Compound; Symmetry; Case; Method; Remark; Result
bare rhodium (111) substrate; -; "band of the antisymmetric Rh-C stretch of C bonded to O and three Rh (mixed with the skeletal bend at C bonded to O and three Rh; skeletal bend at Rh bonded to C and 9 Rh; 2 modes per cell) at the reacting site after the step CoCp(CO)2 → Co(C5H5)(CO)* + CO*, 1.0 nm² cell"; DFT (PBEsol); the product may have lower forms; avg. bond length (stretching bonds) 2.057 Å
Sc diffusion along the (11-21)[1-100] symmetric tilt grain boundary in hcp Ru; -; -; DFT (r2SCAN); this method missed its lab check; segregation energy relative to the most stable site in bulk Ru (negative = favourable) -0.58 eV
transition state for the gas-phase protolysis reaction Ti(OH)F3 + H2O → Ti(OH)2F2 + HF; -; singlet path; ωB97X-D3(BJ); -; "length of the Ti-F bond being cleaved 2.15 Å; Ti-F Mayer bond order (breaking bond) 0.41; length of the H-O bond being cleaved 1.23 Å; H-O Mayer bond order (breaking bond) 0.42; length of the forming Ti–O bond 1.96 Å; Mayer bond order of the incipient Ti···O bond 0.69"
rock-salt GaN with 18.8% of the cations replaced by Ca and 6.25% of the N atoms removed for charge neutrality; -; stress-free, one quasi-random Ga39Ca9N45 cell; r²SCAN+rVV10; this method missed its lab check; energy relative to the wurtzite-type (B4) structure 421.5 meV per formula unit
O_i point defect near the interface of a-Al2O3 on a-InGa3Zn2O8; -; 2.4 Å into the amorphous Al2O3 from interface 1, bonded to 3 Al + 1 O at charge 0, bonded to 4 Al at charge -2; DFT (r2SCAN); "one site in one model; the same calculation in HSE06 missed its lab check"; U_eff = E(q+1) + E(q−1) − 2E(q) at q = -1 -0.18 eV
perovskite CaTiO3 with 1 Ca replaced by Na and 1 Ti by Nb in a supercell of 8 formula units; -; one quasi-random cell, stress-free, space group P1, pseudocubic axes a ≤ b ≤ c, single domain at 0 K and fixed strain; DFT (LDA); "the same calculation in r2SCAN+rVV10 missed its lab check; the perovskite cell's tilts and polarity may come from its cation order; the cell is polar, so this may be a frozen ferroelectric's response; r2SCAN+rVV10 overestimates undoped CaTiO3's permittivity"; "lowest principal static dielectric constant 99.9; intermediate principal component of the diagonalized static dielectric tensor 150; largest principal static dielectric constant 236"
Os; P63/mmc, no. 194; solute Re atoms; RPBE on r²SCAN geometries; the same calculation in r2SCAN missed its lab check on differences between solutes; equilibrium Ea for diffusion via vacancies, from the ground-state site 6.11 eV
gaseous SbH2(NiPr2); -; name: (diisopropylamido)dihydridoantimony; PBE0-D3(BJ)//ωB97X-D3(BJ); not checked against measurements; IE_v 7.54 eV
subsurface interstitial O under the Si-terminated hexagonal MoSi2(10-11) surface; -; the most weakly bound atom of an adsorbed layer of 9.8 O atoms/nm² (7 per cell), with the others left on the surface, most stable site up to 2.15 Å deep; BEEF-vdW on rescaled rev-vdW-DF2 geometries; "the same calculation in rev-vdW-DF2 missed its lab check on pure metals; the layer reconstructs the surface, and other reconstructions may be lower; a whole plane shifted sideways, so it may depend on the slab's size; metastable, as a structure with a displaced host atom lies lower"; E − E(O on surface) 1.04 eV
Mo; Im-3m, no. 229; pair of substitutional Al and S atoms on the Mo sublattice, 108-site supercell, 5.11 Å apart, on lattice sites 5.23 Å apart, sharing no host neighbours; RPBE on rescaled r²SCAN geometries; "the same calculation in r2SCAN missed its lab check on indium's pairs in Cu and Ag; may not be converged with the k-mesh"; E_bind (> 0 attractive, < 0 repulsive) 0.025 eV
zinc blende Si0.5Ge0.5; -; vacancy on the Si sublattice complexed with O in an interstitial position, an ordered alloy, net spin 1 μB at charge -1 and 0 μB at charge -2; DD-r²SCAN; the same atoms are lower as another defect; "ε(-/2-) − Ev 0.87 eV; Ec − ε(-/2-) 0.23 eV"
B_C + H near the 4H-SiC/SiO2 interface (polar faces); -; 1.3 Å into the 4H-SiC from interface 1, the Si face, (0001), of 4H-SiC against SiO2; hybrid DFT (HSE06); "one site in one model; its depth differs with its charge; not checked against measurements"; passivation reaction energy Er w.r.t. H2 molecules, with the Fermi energy at the centre of the 4H-SiC band gap (negative values exothermic) -0.11 eV
a regular Si-O bond near the interface of SiO2 on Si0.5Ge0.5(001) strained to Si; -; 0.8 Å into the amorphous SiO2 from interface 1, total charge 0, reaction: Si-O + HF → Si-F + H-O; r²SCAN+rVV10; "one path at one site in one model; an end point may not be fully relaxed; not checked against measurements"; "relative energy of the initial state (zero: separated neutral site and HF gas molecule) -0.35 eV; relative energy of the transition state (zero: separated neutral site and HF gas molecule) 1.36 eV; relative energy of the final state (zero: separated neutral site and HF gas molecule) 0.95 eV"
W; Im-3m; free-standing 1.12 nm thick (110) film, 5 atomic layers, with 7 Cl atoms/nm² adsorbed in an ordered layer on the top face, 300 K, current along [001]; PBEsol + non-self-consistent spin-orbit coupling on rescaled r²SCAN geometries; "not checked against measurements; the adsorbed atoms are so close that they probably repel and overlap"; "ballistic conductance normalised to width 10.9 G₀/nm; ballistic electrical conductance divided by cross-section area 0.754 ×10¹⁵ S/m²; (G_bal/A)/(G_bal/A)_bulk 0.847; ratio of electrical conductivity to that of the bulk for a common constant relaxation time 0.613; ballistic conductance normalised by that of the bare film for the same transport direction 0.672"
[VCl5(H2O)]⁻ in aqueous solution; -; octahedral, doublet; ωB97M-V/SMD//B3LYP-D4 with no outer waters; -; "V partial atomic charge (IAO) 1.17 e; average net charge per Cl ligand from IAO population analysis -0.46 e; IAO charge on the water ligand 0.15 e; partial charge on the most positive H atom from intrinsic atomic orbital analysis 0.431 e; net spin population (α − β) on V 1.07"
(101)-oriented alpha-cristobalite SiO2 with 4.9 Q3 Si-OH surface sites per nm²; -; "band of the rock of CH3 bonded to Si (the highest in wavenumber of 3 such; 3 modes per cell) at the reacting site before the step O-SiMe3* + AlMe3 → O-AlMe2* + SiMe4 (earlier: SiMe3(NMe2) binds at O-H and loses NMe2 as HNMe2), 1.6 nm² cell"; DFT (PBEsol); not checked against measurements; IR intensity per cell with the field normal to the surface 40 km/mol